First-principles data

- O vacancy with 2 added H atoms near the monoclinic HfO2(001)/amorphous SiO2 interface, d_int = 6.2 Å (in a-SiO2, from interface #1): r2SCAN (remark: one site in one model; its depth differs with its charge; not checked against measurements) energy released on binding 2 free H atoms at constant charge +1 4.40 eV
- V_S carrying 2 extra H atoms near the amorphous HfO2/single-layer MoS2 interface, distance to interface 1 = 1.5 Å, in 1L-MoS2: HSE06+D3(BJ) (remark: one site in one model; its depth differs with its charge; not checked against measurements) energy released on binding 2 free H atoms at constant charge 0 6.39 eV, binding energy (positive if bound) relative to 2 free H atoms (Fermi level at the CBM of monolayer MoS2) 5.58 eV